With r2SCAN meta-GGA, we obtain for intermetallic Ca3ZnAl (Cmcm) a Ca 3d partial density of states at the Fermi level per eV per Ca atom of 0.47, a Zn 3d partial density of states at the Fermi level per eV per Zn atom of 0.008 and an Al 3p partial density of states at the Fermi level per eV per Al atom of 0.74.
With r2SCAN meta-GGA, we obtain for intermetallic Y2Rh5Ga2Bi (P4/mbm) an Y 4d partial density of states at the Fermi level per eV per Y atom of 0.20, a Rh 4d partial density of states at the Fermi level per eV per Rh atom of 0.25, a Ga 4s partial density of states at the Fermi level per eV per Ga atom of 0.052, a Ga 4p partial density of states at the Fermi level per eV per Ga atom of 0.12, a Bi 6s partial density of states at the Fermi level per eV per Bi atom of 0.062 and a Bi 6p partial density of states at the Fermi level per eV per Bi atom of 0.16.
Calculations on YBe13 (Fm-3c) with r2SCAN meta-GGA yield an Y 4d partial density of states at the Fermi level per eV per Y atom of 0.59.
Calculations on PdPtGe2 (palladium platinum germanide) (P2_1/m) with r2SCAN meta-GGA yield a Pd 4d partial density of states at the Fermi level per eV per Pd atom of 0.20, a Pt 5d partial density of states at the Fermi level per eV per Pt atom of 0.19, a Ge 4s partial density of states at the Fermi level per eV per Ge atom of 0.082 and a Ge 4p partial density of states at the Fermi level per eV per Ge atom of 0.21.